1. gaseous ZnEt2(PMe3), name: diethyl(trimethylphosphine)zinc: binary-encounter-Bethe (BEB) theory on G0W0 levels//ωB97X-D3(BJ) (remark: not checked against measurements) total electron-impact ionization cross section at 50 eV 27.0 Å², total electron-impact ionization cross section at 70 eV 28.5 Å², total electron-impact ionization cross section at 100 eV 27.9 Å², total electron-impact ionization cross section at 200 eV 22.5 Å², total electron-impact ionization cross section at 500 eV 13.6 Å², total electron-impact ionization cross section at 1000 eV 8.38 Å²
2. gaseous MoCp(allyl)(CO), name: (allyl)(carbonyl)(cyclopentadienyl)molybdenum: binary-encounter-Bethe (BEB) theory on G0W0 levels//ωB97X-D3(BJ) (remark: not checked against measurements; a ground state's spin is unsure) total electron-impact ionization cross section at 50 eV 29.4 Å², total electron-impact ionization cross section at 70 eV 30.7 Å², total electron-impact ionization cross section at 100 eV 29.6 Å², total electron-impact ionization cross section at 200 eV 23.3 Å², total electron-impact ionization cross section at 500 eV 13.7 Å², total electron-impact ionization cross section at 1000 eV 8.27 Å²
3. gaseous VBr, name: vanadium monobromide: binary-encounter-Bethe (BEB) theory on G0W0 levels//ωB97X-D3(BJ) (remark: not checked against measurements) total electron-impact ionization cross section at 50 eV 9.28 Å², total electron-impact ionization cross section at 70 eV 9.41 Å², total electron-impact ionization cross section at 100 eV 8.95 Å², total electron-impact ionization cross section at 200 eV 6.99 Å², total electron-impact ionization cross section at 500 eV 4.10 Å², total electron-impact ionization cross section at 1000 eV 2.49 Å²
4. gaseous P(NEtMe)2(OH), name: bis(ethylmethylamino)(hydroxy)phosphine: binary-encounter-Bethe (BEB) theory on Hartree-Fock orbitals with an ωB97M-V threshold (remark: not checked against measurements) total electron-impact ionization cross section at 50 eV 23.3 Å², total electron-impact ionization cross section at 70 eV 25.0 Å², total electron-impact ionization cross section at 100 eV 24.6 Å², total electron-impact ionization cross section at 200 eV 19.7 Å², total electron-impact ionization cross section at 500 eV 11.6 Å², total electron-impact ionization cross section at 1000 eV 7.07 Å²
5. gaseous HfO, name: hafnium monoxide: binary-encounter-Bethe (BEB) theory on G0W0 levels//ωB97X-D3(BJ) (remark: not checked against measurements) total electron-impact ionization cross section at 50 eV 7.14 Å², total electron-impact ionization cross section at 70 eV 7.20 Å², total electron-impact ionization cross section at 100 eV 6.84 Å², total electron-impact ionization cross section at 200 eV 5.35 Å², total electron-impact ionization cross section at 500 eV 3.14 Å², total electron-impact ionization cross section at 1000 eV 1.91 Å²
6. gaseous Cr(CO)4(PH3), name: tetracarbonyl(phosphine)chromium: binary-encounter-Bethe (BEB) theory on G0W0 levels//ωB97X-D3(BJ) (remark: not checked against measurements) total electron-impact ionization cross section at 50 eV 19.6 Å², total electron-impact ionization cross section at 70 eV 21.4 Å², total electron-impact ionization cross section at 100 eV 21.5 Å², total electron-impact ionization cross section at 200 eV 18.1 Å², total electron-impact ionization cross section at 500 eV 11.1 Å², total electron-impact ionization cross section at 1000 eV 6.89 Å²
7. gaseous Mo(C4H6)(CO)3, name: (butadiene)tricarbonylmolybdenum: binary-encounter-Bethe (BEB) theory on G0W0 levels//ωB97X-D3(BJ) (remark: not checked against measurements) total electron-impact ionization cross section at 50 eV 24.3 Å², total electron-impact ionization cross section at 70 eV 25.9 Å², total electron-impact ionization cross section at 100 eV 25.5 Å², total electron-impact ionization cross section at 200 eV 20.7 Å², total electron-impact ionization cross section at 500 eV 12.4 Å², total electron-impact ionization cross section at 1000 eV 7.56 Å²
8. gaseous Zr(NH2)3, name: triamidozirconium: binary-encounter-Bethe (BEB) theory on G0W0 levels//ωB97X-D3(BJ) (remark: not checked against measurements) total electron-impact ionization cross section at 50 eV 14.4 Å², total electron-impact ionization cross section at 70 eV 14.9 Å², total electron-impact ionization cross section at 100 eV 14.3 Å², total electron-impact ionization cross section at 200 eV 11.3 Å², total electron-impact ionization cross section at 500 eV 6.59 Å², total electron-impact ionization cross section at 1000 eV 3.99 Å²
9. gaseous Mo(NMe2)3, name: tris(dimethylamido)molybdenum: binary-encounter-Bethe (BEB) theory on G0W0 levels//ωB97X-D3(BJ) (remark: not checked against measurements) total electron-impact ionization cross section at 50 eV 32.3 Å², total electron-impact ionization cross section at 70 eV 33.8 Å², total electron-impact ionization cross section at 100 eV 32.6 Å², total electron-impact ionization cross section at 200 eV 25.6 Å², total electron-impact ionization cross section at 500 eV 15.0 Å², total electron-impact ionization cross section at 1000 eV 9.03 Å²
10. gaseous Ti(SiMe3)(OMe)3, name: trimethoxo(trimethylsilyl)titanium: binary-encounter-Bethe (BEB) theory on Hartree-Fock orbitals with an ωB97M-V threshold (remark: not checked against measurements) total electron-impact ionization cross section at 50 eV 26.2 Å², total electron-impact ionization cross section at 70 eV 28.1 Å², total electron-impact ionization cross section at 100 eV 27.7 Å², total electron-impact ionization cross section at 200 eV 22.4 Å², total electron-impact ionization cross section at 500 eV 13.3 Å², total electron-impact ionization cross section at 1000 eV 8.14 Å²
11. gaseous Co(EtCp), name: (ethylcyclopentadienyl)cobalt: binary-encounter-Bethe (BEB) theory on G0W0 levels//ωB97X-D3(BJ) (remark: not checked against measurements) total electron-impact ionization cross section at 50 eV 21.9 Å², total electron-impact ionization cross section at 70 eV 23.2 Å², total electron-impact ionization cross section at 100 eV 22.9 Å², total electron-impact ionization cross section at 200 eV 18.8 Å², total electron-impact ionization cross section at 500 eV 11.5 Å², total electron-impact ionization cross section at 1000 eV 7.15 Å²
12. gaseous Ta(SH), name: (sulfanyl)tantalum: binary-encounter-Bethe (BEB) theory on G0W0 levels//ωB97X-D3(BJ) (remark: not checked against measurements; a ground state's spin is unsure) total electron-impact ionization cross section at 50 eV 11.8 Å², total electron-impact ionization cross section at 70 eV 11.6 Å², total electron-impact ionization cross section at 100 eV 10.6 Å², total electron-impact ionization cross section at 200 eV 7.78 Å², total electron-impact ionization cross section at 500 eV 4.33 Å², total electron-impact ionization cross section at 1000 eV 2.57 Å²
13. gaseous CoCp(NH3), name: ammine(cyclopentadienyl)cobalt: binary-encounter-Bethe (BEB) theory on G0W0 levels//ωB97X-D3(BJ) (remark: not checked against measurements) total electron-impact ionization cross section at 50 eV 20.6 Å², total electron-impact ionization cross section at 70 eV 21.9 Å², total electron-impact ionization cross section at 100 eV 21.6 Å², total electron-impact ionization cross section at 200 eV 17.9 Å², total electron-impact ionization cross section at 500 eV 11.1 Å², total electron-impact ionization cross section at 1000 eV 6.89 Å²